Relaxed structures from a DFT study of P on N's site next to interstitial F in GaN (P63mc)

They can include metastable forms and reference structures, such as a clean host or a free molecule. Learned potentials proposed many of the starting structures, and made any amorphous part.

A periodic cell (FGa78N77P, charge +2, net moment 1 μB), relaxed in HSE06:
157
Lattice="11.1438 -2.7574 5.1846 -1.592 -8.2721 10.3692 6.3679 -5.5148 -10.3692" pbc="T T T"
N 7.972 -6.461 -8.441
Ga 6.371 -7.373 -7.815
N 6.37 -7.375 -5.867
N 9.575 -7.378 -5.833
N 4.776 -4.603 -5.83
N 12.724 -7.319 -5.693
Ga 7.965 -6.492 -5.264
Ga 6.384 -9.202 -5.207
Ga 4.784 -6.456 -5.248
Ga 11.113 -6.41 -5.142
N 6.364 -9.219 -3.259
N 4.75 -6.504 -3.298
N 7.934 -6.469 -3.289
N 3.132 -3.661 -3.282
N 9.546 -9.19 -3.232
N 12.728 -9.194 -3.234
N 15.921 -9.205 -3.237
N 11.115 -6.418 -3.201
Ga 7.975 -4.589 -3.068
Ga 4.587 -4.709 -2.747
Ga 4.774 -10.128 -2.602
Ga 7.959 -10.122 -2.608
Ga 11.139 -10.11 -2.599
Ga 14.318 -10.116 -2.612
Ga 6.338 -7.395 -2.62
Ga 9.532 -7.354 -2.597
Ga 12.72 -7.356 -2.603
Ga 15.919 -7.37 -2.607
N 6.361 -3.841 -2.366
P 6.278 -4.665 -0.851
F 8.652 -4.626 -0.899
N 4.735 -10.185 -0.652
N 7.952 -10.117 -0.66
N 14.322 -10.085 -0.665
N 6.257 -7.531 -0.665
N 3.095 -7.448 -0.664
N 12.705 -7.342 -0.652
N 4.589 -4.851 -0.731
N 6.374 -12.889 -0.642
N 11.129 -10.08 -0.649
N 9.481 -7.323 -0.646
N 11.261 -4.571 -0.64
N 3.228 -1.857 -0.635
Ga 14.308 -6.427 -0.058
Ga 4.767 -12 -0.002
Ga 7.949 -11.929 -0.016
Ga 11.143 -11.908 -0.008
Ga 14.359 -11.899 -0.015
Ga 6.329 -9.31 -0.008
Ga 9.531 -9.182 -0.019
Ga 12.727 -9.177 -0.02
Ga 4.666 -6.653 0.034
Ga 7.803 -6.57 -0.031
Ga 11.112 -6.417 -0.02
Ga 3.155 -3.695 -0.002
Ga 1.6 -0.943 -0.019
Ga 6.505 -3.031 0.502
N 14.33 -11.968 1.936
N 7.964 -11.933 1.934
N 11.146 -11.936 1.944
N 3.187 -9.2 1.941
N 6.359 -9.2 1.937
N 9.536 -9.174 1.931
N 12.726 -9.19 1.936
N 1.597 -6.441 1.942
N 7.911 -6.4 1.902
N 11.115 -6.424 1.932
N 3.202 -3.686 1.936
N 9.551 -3.664 1.945
N 9.547 -14.679 1.99
N 4.78 -11.969 1.951
N 4.765 -6.446 1.957
N 6.367 -3.553 2.244
Ga 6.391 -12.89 2.531
Ga 9.55 -12.83 2.591
Ga 12.736 -12.838 2.606
Ga 4.775 -10.118 2.564
Ga 7.952 -10.095 2.572
Ga 11.126 -10.096 2.577
Ga 14.29 -10.148 2.572
Ga 3.169 -7.373 2.609
Ga 6.348 -7.371 2.598
Ga 12.689 -7.359 2.571
Ga 9.524 -7.339 2.56
Ga 1.594 -4.606 2.577
Ga 4.754 -4.614 2.625
Ga 7.976 -4.599 2.63
Ga 11.164 -4.602 2.594
Ga 3.192 -1.849 2.591
Ga 6.356 -1.682 2.794
N 6.436 -12.912 4.484
N 9.573 -12.867 4.534
N 12.71 -12.898 4.548
N 1.644 -10.106 4.542
N 4.796 -10.109 4.511
N 7.959 -10.089 4.52
N 11.122 -10.111 4.53
N 6.369 -7.367 4.545
N 12.726 -7.364 4.524
N 9.54 -7.348 4.513
N 1.608 -4.602 4.529
N 11.15 -4.606 4.533
N 14.31 -15.652 4.561
N 3.194 -7.373 4.557
N 4.776 -4.616 4.561
N 7.966 -4.61 4.559
Ga 4.824 -11.963 5.052
Ga 8.007 -11.918 5.101
Ga 12.746 -14.705 5.237
Ga 14.297 -12.017 5.18
Ga 11.148 -11.943 5.184
Ga 3.227 -9.212 5.196
Ga 6.366 -9.205 5.188
Ga 9.547 -9.181 5.166
Ga 12.708 -9.208 5.173
Ga 1.611 -6.434 5.178
Ga 4.78 -6.449 5.192
Ga 7.957 -6.448 5.184
Ga 11.133 -6.448 5.163
Ga 3.191 -3.692 5.19
Ga 6.364 -3.684 5.187
Ga 9.555 -3.698 5.189
N 7.996 -11.917 7.063
N 11.154 -11.944 7.133
N 9.553 -9.189 7.124
N 1.599 -6.448 7.128
N 4.778 -6.441 7.141
N 7.96 -6.444 7.128
N 11.15 -6.45 7.112
N 12.738 -14.705 7.173
N 3.22 -9.23 7.161
N 6.349 -9.219 7.156
Ga 9.568 -12.853 7.775
Ga 12.744 -12.861 7.778
Ga 1.609 -10.111 7.779
Ga 7.966 -10.096 7.758
Ga 11.146 -10.106 7.766
Ga 0.01 -7.356 7.775
Ga 3.19 -7.356 7.77
Ga 9.556 -7.352 7.76
Ga 6.37 -7.347 7.769
Ga 4.787 -10.089 7.909
N 7.974 -10.059 9.728
N 11.162 -10.101 9.723
N 3.171 -7.292 9.72
N 6.398 -7.258 9.718
N 9.561 -7.334 9.712
N 4.806 -9.792 9.828
Ga 11.239 -11.933 10.373
Ga 8.259 -11.799 10.435
Ga 3.125 -9.066 10.416
Ga 9.601 -9.147 10.363
Ga 6.467 -9.019 10.418
N 11.164 -11.952 12.327
N 9.555 -9.208 12.313
N 6.373 -9.177 12.362
Ga 7.965 -10.093 12.995

A periodic cell (FGa78N77P, charge +1), relaxed in HSE06:
157
Lattice="11.1438 -2.7574 5.1846 -1.592 -8.2721 10.3692 6.3679 -5.5148 -10.3692" pbc="T T T"
N 7.949 -6.422 -8.406
Ga 6.358 -7.352 -7.78
N 6.38 -7.356 -5.829
N 9.551 -7.353 -5.816
N 12.735 -7.302 -5.773
N 4.789 -4.609 -5.81
Ga 6.356 -9.187 -5.181
Ga 9.522 -9.183 -5.152
Ga 4.771 -6.469 -5.221
Ga 7.957 -6.431 -5.171
Ga 11.119 -6.414 -5.152
N 12.734 -9.201 -3.278
N 4.777 -6.474 -3.272
N 3.146 -3.657 -3.294
N 6.367 -9.181 -3.23
N 9.551 -9.195 -3.218
N 15.91 -9.194 -3.238
N 7.97 -6.425 -3.209
N 11.143 -6.436 -3.219
N 6.358 -3.676 -3.149
Ga 4.685 -4.645 -2.743
Ga 4.783 -10.114 -2.595
Ga 7.952 -10.099 -2.588
Ga 11.153 -10.119 -2.605
Ga 14.317 -10.119 -2.612
Ga 9.564 -7.363 -2.579
Ga 12.738 -7.37 -2.613
Ga 15.924 -7.359 -2.588
Ga 6.375 -7.347 -2.594
Ga 7.995 -4.597 -2.55
N 4.452 -4.654 -0.809
N 11.173 -10.144 -0.653
N 14.327 -10.142 -0.662
N 12.755 -7.387 -0.665
N 11.278 -4.63 -0.652
N 6.354 -12.858 -0.641
N 4.778 -10.105 -0.641
N 7.943 -10.072 -0.637
N 3.185 -7.359 -0.64
N 9.614 -7.417 -0.64
N 6.369 -7.315 -0.636
N 8.252 -4.722 -0.582
N 3.157 -1.833 -0.64
Ga 5.721 -3.375 -0.48
Ga 14.32 -6.433 -0.054
Ga 11.161 -11.976 -0.011
Ga 14.311 -11.983 -0.009
Ga 4.769 -11.941 0.001
Ga 7.915 -11.894 0
Ga 3.189 -9.19 -0.007
Ga 6.352 -9.168 0.001
Ga 9.586 -9.239 -0.006
Ga 12.751 -9.215 -0.014
Ga 8.032 -6.549 0.024
Ga 11.181 -6.46 -0.005
Ga 4.769 -6.406 -0.021
Ga 2.986 -3.67 -0.007
Ga 1.568 -0.896 0.015
P 7.382 -3.856 0.721
N 9.5 -14.631 1.945
N 11.152 -11.975 1.949
N 14.34 -11.955 1.946
N 9.585 -9.258 1.945
N 3.193 -9.195 1.946
N 12.754 -9.215 1.942
N 11.169 -6.464 1.948
N 1.588 -6.433 1.946
N 4.779 -6.414 1.935
N 3.089 -3.668 1.941
N 4.768 -11.95 1.956
N 7.923 -11.923 1.953
N 6.354 -9.183 1.955
N 8.045 -6.594 1.97
N 9.779 -3.707 2
F 5.792 -3.331 2.447
Ga 6.354 -12.859 2.606
Ga 12.765 -12.851 2.59
Ga 9.513 -12.796 2.597
Ga 4.779 -10.118 2.595
Ga 7.955 -10.094 2.587
Ga 11.171 -10.145 2.587
Ga 14.336 -10.129 2.588
Ga 3.169 -7.372 2.574
Ga 6.38 -7.35 2.591
Ga 9.623 -7.448 2.606
Ga 12.74 -7.382 2.571
Ga 8.216 -4.767 2.591
Ga 1.509 -4.603 2.603
Ga 11.286 -4.641 2.628
Ga 3.163 -1.824 2.604
Ga 4.498 -4.705 2.696
N 9.543 -12.86 4.547
N 12.742 -12.868 4.546
N 1.63 -10.115 4.509
N 7.967 -10.114 4.538
N 11.143 -10.126 4.538
N 12.628 -7.379 4.524
N 3.182 -7.34 4.521
N 6.35 -7.348 4.535
N 1.579 -4.591 4.547
N 7.958 -4.601 4.495
N 14.325 -15.626 4.551
N 6.368 -12.866 4.565
N 4.789 -10.12 4.557
N 9.526 -7.374 4.551
N 4.732 -4.62 4.585
N 11.152 -4.612 4.574
Ga 3.188 -9.179 5.136
Ga 6.355 -3.671 5.132
Ga 12.759 -14.693 5.212
Ga 4.782 -11.956 5.203
Ga 11.147 -11.954 5.178
Ga 7.958 -11.942 5.196
Ga 6.388 -9.186 5.159
Ga 9.557 -9.208 5.187
Ga 12.724 -9.209 5.174
Ga 4.768 -6.458 5.212
Ga 1.59 -6.427 5.181
Ga 7.94 -6.449 5.179
Ga 11.083 -6.445 5.197
Ga 9.554 -3.675 5.177
N 7.973 -11.955 7.15
N 11.154 -11.949 7.123
N 6.402 -9.186 7.104
N 9.56 -9.196 7.135
N 3.16 -9.149 7.071
N 1.582 -6.413 7.13
N 7.942 -6.441 7.127
N 11.1 -6.431 7.142
N 12.744 -14.711 7.151
N 4.777 -6.45 7.15
Ga 4.766 -10.013 7.642
Ga 9.581 -12.873 7.777
Ga 12.741 -12.869 7.756
Ga 1.626 -10.107 7.755
Ga 7.976 -10.116 7.772
Ga 11.144 -10.119 7.775
Ga 6.368 -7.368 7.8
Ga 9.525 -7.36 7.777
Ga 0.002 -7.348 7.77
Ga 3.164 -7.328 7.768
N 4.612 -9.867 9.555
N 7.995 -10.123 9.717
N 11.155 -10.111 9.728
N 6.367 -7.427 9.748
N 9.552 -7.353 9.727
N 3.132 -7.258 9.718
Ga 8.196 -11.926 10.397
Ga 11.223 -11.947 10.368
Ga 6.328 -9.339 10.384
Ga 9.564 -9.179 10.367
Ga 3.078 -9.045 10.362
N 11.216 -11.938 12.318
N 6.376 -9.191 12.345
N 9.552 -9.189 12.32
Ga 7.981 -10.145 12.968
Ga 4.742 -9.794 13.08

A periodic cell (FGa78N77P, charge +2, net moment 1 μB), relaxed in HSE06:
157
Lattice="11.1438 -2.7574 5.1846 -1.592 -8.2721 10.3692 6.3679 -5.5148 -10.3692" pbc="T T T"
N 7.952 -6.433 -8.417
Ga 6.363 -7.349 -7.781
N 6.346 -7.366 -5.816
N 9.544 -7.348 -5.825
N 12.733 -7.337 -5.84
N 4.775 -4.597 -5.817
Ga 6.367 -9.21 -5.209
Ga 9.555 -9.181 -5.184
Ga 4.757 -6.434 -5.191
Ga 7.947 -6.443 -5.18
Ga 11.134 -6.43 -5.187
N 12.713 -9.158 -3.274
N 15.95 -9.161 -3.275
N 6.421 -9.211 -3.223
N 9.581 -9.179 -3.232
N 4.782 -6.388 -3.215
N 7.946 -6.444 -3.226
N 11.135 -6.425 -3.237
N 3.19 -3.677 -3.231
N 6.386 -3.666 -3.238
Ga 14.329 -10.003 -2.718
Ga 8.041 -10.113 -2.59
Ga 11.161 -10.101 -2.601
Ga 6.36 -7.35 -2.573
Ga 9.55 -7.344 -2.591
Ga 12.72 -7.334 -2.594
Ga 15.915 -7.345 -2.577
Ga 7.962 -4.602 -2.594
Ga 4.807 -4.544 -2.589
Ga 5.163 -10.362 -2.403
Ga 14.349 -11.951 -0.77
N 14.318 -10.04 -0.777
N 6.362 -12.865 -0.649
N 7.968 -10.105 -0.634
N 11.156 -10.108 -0.641
N 9.551 -7.354 -0.639
N 6.363 -7.34 -0.621
N 12.732 -7.346 -0.641
N 4.783 -4.58 -0.634
N 7.962 -4.594 -0.64
N 11.142 -4.595 -0.642
N 3.184 -1.834 -0.642
N 4.816 -10.121 -0.533
N 3.183 -7.243 -0.453
Ga 7.956 -11.949 -0.007
Ga 11.136 -11.944 -0.031
Ga 9.568 -9.185 0.005
Ga 12.747 -9.184 -0.022
Ga 7.971 -6.425 0.004
Ga 11.139 -6.43 -0.008
Ga 14.327 -6.434 -0.001
Ga 3.187 -3.668 0.002
Ga 6.376 -3.671 -0.004
Ga 9.553 -3.679 -0.008
Ga 1.595 -0.924 0
Ga 4.768 -12.004 0.053
Ga 3.18 -9.137 0.062
Ga 6.425 -9.145 0.057
Ga 4.819 -6.384 0.084
F 15.036 -11.62 1.047
N 9.536 -14.712 1.948
N 11.073 -11.952 1.931
N 7.924 -11.946 1.942
N 12.722 -9.145 1.949
N 11.121 -6.42 1.945
N 6.355 -3.722 1.949
N 9.545 -3.675 1.948
N 4.768 -11.947 1.976
N 3.179 -9.189 1.976
N 6.374 -9.18 1.985
N 9.559 -9.197 1.959
N 1.57 -6.42 2.005
N 4.788 -6.438 2.012
N 7.962 -6.44 1.96
N 3.185 -3.678 1.953
P 14.3 -11.951 2.464
Ga 12.39 -13.113 2.644
Ga 6.353 -12.877 2.605
Ga 9.471 -12.879 2.59
Ga 4.778 -10.107 2.603
Ga 7.964 -10.117 2.592
Ga 11.152 -10.106 2.597
Ga 9.548 -7.355 2.594
Ga 3.176 -7.343 2.606
Ga 6.381 -7.344 2.629
Ga 12.709 -7.292 2.582
Ga 1.601 -4.58 2.608
Ga 4.762 -4.602 2.605
Ga 7.961 -4.605 2.591
Ga 11.136 -4.588 2.575
Ga 6.307 -1.916 2.582
Ga 3.167 -1.843 2.592
Ga 14.319 -9.728 2.833
N 14.325 -15.609 4.531
N 9.552 -12.864 4.538
N 1.596 -10.116 4.545
N 4.773 -10.114 4.544
N 7.957 -10.125 4.534
N 11.162 -10.107 4.541
N 12.737 -7.337 4.534
N 4.769 -4.588 4.546
N 11.148 -4.579 4.521
N 6.363 -12.878 4.55
N 12.733 -12.859 4.553
N 3.181 -7.356 4.552
N 6.374 -7.352 4.58
N 9.553 -7.351 4.558
N 1.601 -4.593 4.557
N 7.959 -4.593 4.554
Ga 9.547 -9.212 5.147
Ga 9.563 -3.669 5.15
Ga 12.736 -14.723 5.205
Ga 4.776 -11.951 5.181
Ga 7.951 -11.957 5.187
Ga 11.123 -11.929 5.203
Ga 3.183 -9.194 5.182
Ga 6.368 -9.209 5.165
Ga 1.592 -6.436 5.18
Ga 4.763 -6.425 5.168
Ga 7.963 -6.431 5.189
Ga 11.155 -6.408 5.151
Ga 6.353 -3.664 5.156
Ga 12.69 -9.137 5.262
N 12.733 -14.707 7.141
N 7.957 -11.957 7.135
N 11.146 -11.957 7.142
N 3.186 -9.193 7.135
N 6.368 -9.217 7.115
N 9.557 -9.242 7.087
N 1.591 -6.436 7.141
N 4.753 -6.42 7.12
N 11.18 -6.413 7.094
N 7.965 -6.431 7.201
Ga 9.647 -7.414 7.635
Ga 6.298 -7.396 7.679
Ga 9.546 -12.868 7.777
Ga 12.731 -12.874 7.787
Ga 1.604 -10.12 7.776
Ga 4.774 -10.114 7.768
Ga 7.962 -10.123 7.759
Ga 11.142 -10.128 7.791
Ga 0.044 -7.428 7.767
Ga 3.179 -7.361 7.769
N 9.625 -7.416 9.569
N 4.771 -10.109 9.718
N 7.964 -10.11 9.719
N 11.149 -10.126 9.736
N 3.18 -7.352 9.722
N 6.344 -7.372 9.676
Ga 6.367 -9.211 10.333
Ga 9.56 -9.2 10.326
Ga 11.147 -11.964 10.359
Ga 3.181 -9.192 10.36
N 11.154 -11.984 12.309
N 6.311 -9.303 12.288
N 9.579 -9.246 12.302
Ga 7.951 -10.121 12.954

A periodic cell (FGa78N77P, charge -1), relaxed in HSE06:
157
Lattice="11.1438 -2.7574 5.1846 -1.592 -8.2721 10.3692 6.3679 -5.5148 -10.3692" pbc="T T T"
N 7.975 -6.423 -8.444
Ga 6.385 -7.344 -7.813
N 6.455 -7.305 -5.908
N 9.571 -7.354 -5.82
N 12.726 -7.361 -5.823
N 4.78 -4.588 -5.816
Ga 6.36 -9.171 -5.187
Ga 9.552 -9.193 -5.179
Ga 4.794 -6.454 -5.184
Ga 7.979 -6.423 -5.195
Ga 11.145 -6.435 -5.174
F 4.826 -8.247 -4.424
N 12.728 -9.177 -3.269
N 15.936 -9.181 -3.273
N 6.53 -9.245 -3.166
N 9.604 -9.192 -3.226
N 7.962 -6.434 -3.233
N 11.141 -6.428 -3.222
N 4.813 -6.273 -3.166
N 3.18 -3.648 -3.23
N 6.393 -3.635 -3.23
Ga 14.33 -10.078 -2.667
Ga 8.058 -10.141 -2.554
Ga 11.176 -10.115 -2.592
Ga 6.353 -7.364 -2.599
Ga 9.548 -7.357 -2.593
Ga 12.725 -7.358 -2.581
Ga 15.917 -7.366 -2.574
Ga 7.955 -4.598 -2.594
Ga 4.798 -4.501 -2.557
Ga 4.975 -10.203 -2.522
N 14.286 -10.037 -0.764
N 6.372 -12.868 -0.646
N 4.814 -10.132 -0.573
N 7.992 -10.123 -0.601
N 11.15 -10.119 -0.633
N 6.366 -7.354 -0.628
N 9.551 -7.357 -0.635
N 3.18 -7.307 -0.573
N 12.724 -7.337 -0.633
N 4.776 -4.566 -0.605
N 7.956 -4.596 -0.637
N 11.135 -4.589 -0.63
N 3.188 -1.835 -0.645
Ga 14.347 -11.936 -0.252
Ga 4.779 -11.966 0.022
Ga 7.962 -11.959 0.007
Ga 11.15 -11.963 0
Ga 6.394 -9.19 0.018
Ga 9.572 -9.195 0.015
Ga 12.744 -9.186 -0.011
Ga 4.788 -6.416 0.016
Ga 7.957 -6.436 -0.005
Ga 11.136 -6.427 -0.001
Ga 14.331 -6.437 0
Ga 3.177 -3.667 0.009
Ga 6.372 -3.667 0.007
Ga 1.601 -0.915 -0.015
N 3.175 -9.198 1.934
N 12.702 -9.118 1.95
N 11.123 -6.406 1.949
N 9.532 -14.718 1.957
N 4.761 -11.957 1.967
N 11.03 -11.962 1.959
P 14.217 -12.009 1.993
N 7.914 -11.949 1.956
N 6.372 -9.188 1.968
N 9.558 -9.191 1.965
N 1.578 -6.429 1.968
N 4.771 -6.443 1.966
N 7.958 -6.436 1.95
N 3.172 -3.679 1.958
N 6.348 -3.714 1.956
N 9.541 -3.664 1.952
Ga 6.344 -12.873 2.602
Ga 9.472 -12.878 2.603
Ga 4.768 -10.11 2.577
Ga 7.96 -10.113 2.586
Ga 11.158 -10.12 2.591
Ga 3.173 -7.364 2.578
Ga 6.367 -7.352 2.591
Ga 9.551 -7.352 2.584
Ga 12.717 -7.302 2.585
Ga 1.581 -4.591 2.602
Ga 4.755 -4.612 2.589
Ga 7.959 -4.598 2.583
Ga 11.137 -4.575 2.577
Ga 6.321 -1.896 2.596
Ga 3.168 -1.844 2.597
Ga 12.461 -13.022 2.734
Ga 14.345 -9.888 2.663
N 14.323 -15.612 4.541
N 1.596 -10.113 4.542
N 4.774 -10.108 4.532
N 7.962 -10.112 4.534
N 11.152 -10.119 4.546
N 3.18 -7.359 4.534
N 6.367 -7.352 4.54
N 9.555 -7.352 4.534
N 12.736 -7.342 4.539
N 1.603 -4.598 4.548
N 4.768 -4.601 4.534
N 7.959 -4.592 4.533
N 11.149 -4.584 4.525
N 6.372 -12.85 4.552
N 9.533 -12.869 4.558
N 12.665 -12.908 4.658
Ga 14.318 -11.953 5.142
Ga 12.724 -14.744 5.23
Ga 4.773 -11.944 5.187
Ga 7.95 -11.94 5.195
Ga 11.106 -11.941 5.233
Ga 3.185 -9.193 5.176
Ga 6.368 -9.196 5.161
Ga 9.554 -9.199 5.157
Ga 12.721 -9.173 5.207
Ga 1.595 -6.431 5.186
Ga 4.766 -6.436 5.165
Ga 7.961 -6.433 5.162
Ga 11.147 -6.421 5.161
Ga 6.353 -3.683 5.164
Ga 9.557 -3.668 5.157
N 7.956 -11.947 7.146
N 3.198 -9.192 7.131
N 6.38 -9.194 7.107
N 9.553 -9.219 7.097
N 1.621 -6.456 7.142
N 4.773 -6.429 7.112
N 7.965 -6.43 7.107
N 11.156 -6.427 7.098
N 12.731 -14.726 7.169
N 11.13 -11.947 7.173
Ga 6.358 -7.359 7.716
Ga 9.574 -7.376 7.7
Ga 9.54 -12.867 7.791
Ga 12.735 -12.874 7.771
Ga 1.601 -10.1 7.772
Ga 4.796 -10.089 7.776
Ga 7.962 -10.105 7.773
Ga 11.137 -10.107 7.79
Ga 0.031 -7.383 7.769
Ga 3.203 -7.364 7.776
N 6.324 -7.377 9.642
N 9.59 -7.429 9.602
N 4.776 -10.108 9.729
N 7.951 -10.108 9.73
N 11.153 -10.12 9.736
N 3.182 -7.36 9.729
Ga 11.149 -11.953 10.362
Ga 7.951 -11.94 10.369
Ga 3.185 -9.193 10.37
Ga 6.362 -9.174 10.367
Ga 9.556 -9.19 10.355
N 11.155 -11.964 12.314
N 6.299 -9.274 12.324
N 9.593 -9.252 12.316
Ga 7.953 -10.089 12.956
